{"formula": "freestanding ZrO₂ membrane with (001) faces and 6 cation layers, derived from the polar oIII polymorph (Pca2_1)", "case": "polar axis ∥ c, biaxial strain ε = +1.5%, uncapped, P+ and P− faces as in the as-cut film", "xc": "r²SCAN+rVV10", "remark": "not checked against measurements; the film left that phase as it relaxed, and what it became depends on the search", "excess energy per surface area (mean of both faces, relative to the equally strained crystal) [J/m²]": 1.783, "energy relative to the bulk monoclinic (P21/c) phase without strain [meV per cation]": 565.1, "vacuum level at the polarization's positive face minus that at its negative face [eV]": -0.01}
{"formula": "H-passivated Si(001)-(2×1) with +1.5% biaxial in-plane strain", "case": "neutral C atom on Si's site, lateral cell area of 2.44 nm²", "xc": "r²SCAN+rVV10", "remark": "this method missed its lab check", "segregation energy from the ninth atomic layer to the sixth atomic layer (negative if favourable) [eV]": -0.03}
{"formula": "polar orthorhombic (Pca21) Hf0.5Zr0.5O2 with Gd on 6.25% of the cation sites, Ce on 3.12% of the cation sites and compensating vacancies on 1.56% of the O sites", "case": "stress-free, one quasi-random Zr15Hf14Gd2CeO63 cell, lowest unconstrained path found for polarization reversal in 32 formula units", "xc": "r²SCAN+rVV10", "remark": "not checked against measurements", "switching barrier [meV per formula unit]": 34.8}
{"formula": "non-crystalline SiO₂ with 1 mol of OH per 6 mol of Si (simulation cell Si₃₆O₇₅H₆)", "case": "one H2O molecule, at one supercell's bottleneck, ringed by 7 Si and 7 O atoms and centred 2.04 Å from the nearest atom of the empty host, with a closest H–O contact of 1.97 Å", "xc": "r²SCAN+rVV10", "remark": "the glass is a bond-switching model", "length of the hop over the barrier [Å]": 5.5, "largest net move of an atom of the glass in the hop over the barrier [Å]": 1.1, "barrier of that single hop from its shallower side (at coarser settings) [eV]": 0.45, "barrier of that single hop from its deeper side (at coarser settings) [eV]": 0.70}
{"formula": "gaseous MoF3(NH2)", "case": "name: amidotrifluoromolybdenum", "xc": "ωB97M-V without VV10//ωB97X-D3(BJ)", "dipole moment [D]": 3.11}
{"formula": "the aqueous conversion of [Pb(OH)(H2O)4]⁺ (roughly square pyramidal, singlet) to [Pb(OH)(H2O)3]⁺ (seesaw, singlet)", "case": "balanced by liquid water", "xc": "PBE0-D3(BJ)/SMD//B3LYP-D4 with no outer waters", "remark": "not checked against measurements", "standard Gibbs energy change at 25 °C [kJ/mol]": -10.5}
{"formula": "PF₂O/Mo(110) adsorption system", "xc": "RPBE//rev-vdW-DF2", "remark": "the same calculation in rev-vdW-DF2 missed its lab check", "formation energy (against H2O(g), PH3(g), HF(g) and H2(g)) [eV]": -2.52}
{"formula": "rock salt Ga0.75Sc0.25N with In on 12.5% of the cation sites", "case": "stress-free, one quasi-random Ga30Sc12In6N48 cell", "xc": "GGA-PBEsol", "remark": "not checked against measurements", "lattice constant a [Å]": 4.352}
{"formula": "amorphous SiO₂ film surface with an areal OH density of 4.1/nm²", "case": "reaction [C4H12NSi]* + Mo(cht)(CO)3 → [C4H12NSi]Mo(cht)(CO)2* + CO (Mo(cht)(CO)3 = tricarbonyl(cycloheptatriene)molybdenum) at a full inhibitor layer of bis(dimethylamino)dimethylsilane (bound by SiMe2(NMe2)2 + H* → SiC4H12N* + C2H7N; 2.1 per nm²), cell footprint 1.45 nm², gas pressure set to 10 Pa", "xc": "transition-state theory on r²SCAN+rVV10", "remark": "not checked against measurements; from a constrained structure, not a true saddle; one patch of a glass that a learned potential made; the reference layer relaxed to a lower form; the slab has a lower form; with estimated vibrations", "Arrhenius activation energy of the reaction from the adsorbed state (250 °C) [eV]": 1.50, "log10 of the prefactor of the reaction from the adsorbed state in s⁻¹ (250 °C)": 12.6, "log10 of the rate constant of the reaction from the adsorbed state in s⁻¹ (250 °C)": -1.8, "log10 of the reverse rate constant in s⁻¹ (250 °C)": 10.2, "log10 of the reaction probability per collision (250 °C)": -12.8}
{"formula": "a-Si₃N₄ slab terminated by NH₂ (4.3 nm⁻²) and NH (4.3 nm⁻²)", "case": "SiH2I2 adsorbed, slab cell with a surface area of 1.16 nm²", "xc": "rev-vdW-DF2//r²SCAN+rVV10", "remark": "not checked against measurements; one patch of a glass that a learned potential made; the adsorbed molecule has a nearly broken bond; the slab has a lower form", "molecular adsorption energy (negative if bound) [eV]": -0.92}
{"formula": "wurtzite Al0.75Sc0.25N with Lu on 12.5% of the cation sites", "case": "stress-free, one quasi-random Al30Sc12Lu6N48 cell, single domain", "xc": "HSE06 hybrid DFT", "remark": "not checked against measurements", "elastic constant C11 [GPa]": 291, "elastic constant C12 [GPa]": 148, "elastic constant C13 [GPa]": 131, "elastic constant C33 [GPa]": 198, "elastic constant C44 [GPa]": 102}
{"formula": "gaseous CH3CHF2", "case": "name: 1,1-difluoroethane", "xc": "binary-encounter-Bethe (BEB) theory on Hartree-Fock orbitals with an ωB97M-V threshold", "remark": "not checked against measurements", "electron-impact ionization rate coefficient (Maxwellian electrons, kT = 2 eV) [m³/s]": 2.6e-17, "electron-impact ionization rate coefficient (Maxwellian electrons, kT = 3 eV) [m³/s]": 3.7e-16, "electron-impact ionization rate coefficient (Maxwellian electrons, kT = 5 eV) [m³/s]": 3.8e-15, "electron-impact ionization rate coefficient (Maxwellian electrons, kT = 10 eV) [m³/s]": 2.9e-14}
{"formula": "amorphous In-Ga-Zn oxide (In:Ga:Zn = 3:2:1)", "case": "O atom (bonded to 1 In, 2 Ga and 1 Zn; 1.85 Å from the defect) at interstitial H (charge -1; as a hydroxyl; nearest metals Zn at 2.3 Å, Ga at 2.5 Å, In at 2.7 Å, In at 2.7 Å and In at 2.7 Å)", "xc": "HSE06 on r²SCAN geometries", "remark": "such values missed their lab check; a learned potential made the glass; it may ionize in a larger cell; metals trap two of the electrons, and in HSE06 such forms are almost never as stable as charge +1; includes a lasting rearrangement of the glass; the sign means little, as η is near 1", "quadrupole coupling C_Q of ¹⁷O [MHz]": -2.63}
{"formula": "Ca/Ti co-substituted GaN in the layered hexagonal phase, kept flat, with cation-site fractions of 16.7% and 16.7%, respectively", "case": "σ = 0, single SQS configuration, Ga₃₂Ca₈Ti₈N₄₈", "xc": "HSE06 on r²SCAN+rVV10 geometries", "remark": "not checked against measurements", "energy relative to the wurtzite phase [meV per formula unit]": 284.6}
{"formula": "polar orthorhombic Hf₀.₅Zr₀.₅O₂ (space group 29) with cation-site Sr at 6.25% and compensating O vacancies on 3.12% of the O sublattice", "case": "(001) film, -2% biaxial strain, one Hf₁₅Zr₁₅Sr₂O₆₂ SQS", "xc": "r²SCAN+rVV10", "remark": "not checked against measurements", "lattice constant a [Å]": 5.169, "lattice constant b [Å]": 4.945, "lattice constant c [Å]": 5.183}
{"formula": "alpha-gallium oxide", "case": "oxygen monovacancy (V_O), neutral charge state, defect density 1×10²⁰ cm⁻³", "xc": "PBEsol (partly with r²SCAN force constants) + T-matrix and Boltzmann transport", "remark": "the same calculation in r2SCAN missed its lab check; may not be converged in the phonon mesh; the change in the bonds probably reaches beyond the atoms calculated; a lower structure may have been missed; this charge state may not be the stable one", "lattice thermal conductivity at 300 K (perpendicular to c) [W/(m K)]": 13.2, "lattice thermal conductivity at 300 K (along c) [W/(m K)]": 14.0}
{"formula": "interstitial hydrogen in amorphous indium gallium oxide (In:Ga = 2:1)", "case": "3-site average, 1 In around the site", "xc": "HSE06 hybrid DFT", "remark": "a learned potential made the glass; probably too shallow; leaves out levels buried in the valence band", "filled Kohn-Sham level of H relative to the conduction band minimum (charge -1) [eV]": -1.78}
{"formula": "Cu (111), bare", "case": "H2O adsorbed on a full inhibitor layer of 3-hexyne (bound by hexyne → C6H9* + ½ H2; 2.7 per nm²), slab cell with a surface area of 1.48 nm²", "xc": "r²SCAN+rVV10", "change in the cell's dipole moment on adsorption (positive if its positive end points outward) [e Å]": -0.17, "change in work function on adsorption [eV]": 0.21, "zero-point correction to the adsorption energy [eV]": 0.04, "harmonic entropy of adsorption (250 °C, 1 bar) [J/(mol K)]": -115}
{"formula": "gas-phase dissociative electron attachment e⁻ + 4-MeC6H4NH2 → C6H6N⁻ (SMILES Nc1cc[c]cc1) + CH3", "case": "parent molecule: 4-methylaniline", "xc": "B2GP-PLYP-D3(BJ)//ωB97X-D3(BJ)", "remark": "not checked against measurements", "thermochemical threshold energy at 0 K [eV]": 3.43}
{"formula": "gas-phase reaction TiBr(OMe)3 → Ti(OMe)3 + Br", "xc": "ωB97M(2)//PBE0-D3(BJ)", "bond dissociation enthalpy at 298 K [kJ/mol]": 359.5}
{"formula": "loss of one H atom from adsorbed C₂H₂ to the Ru(0001) surface, leaving CHC* and H*", "xc": "optB88-vdW//rev-vdW-DF2", "remark": "the same calculation in rev-vdW-DF2 missed its lab check", "activation barrier from the adsorbed reactant [eV]": 0.73, "energy of the transition state relative to the gas-phase reactant [eV]": -2.27}
{"formula": "dissociative electron attachment to gas-phase NbFCl₂ yielding NbFCl⁻ + Cl", "xc": "B2GP-PLYP-D3(BJ)//ωB97X-D3(BJ)", "remark": "not checked against measurements; a ground state's spin is unsure", "thermochemical threshold energy at 0 K [eV]": 3.27}
{"formula": "Cl substituting for Al at the coincidence interface of Al-terminated θ-CuAl2(001) with two sheets of graphene", "case": "one solute per 1.08 nm² of interface, 3:20 surface-cell match, rotation angle 15°, graphene under 3.5% and -0.4% in-plane strain", "xc": "r²SCAN+rVV10", "remark": "not checked against measurements; an idealized interface, with no sites tried inside the graphene", "free-surface segregation energy from a substitutional site in bulk CuAl2 (negative if bound) (solute on the CuAl2 fracture surface) [eV]": -3.18}
{"formula": "the aqueous cleavage of the Si-O bond of Si(NH2)3-OSiH3 (a cluster model of silicon oxynitride) by HF2⁻", "case": "3 further explicit waters, etchant at 1 mol/L, associative path", "xc": "PBE0-D3(BJ)/SMD//B3LYP-D4", "remark": "this method missed its lab check; probably overstates the barrier, as another protonated group would leave first", "Gibbs energy barrier at 25 °C (largest rise from the reactants or any minimum reached first) [kJ/mol]": 79.7, "log10 of the Eyring rate per bond in s⁻¹ (25 °C, 1 mol/L of etchant)": -1.2}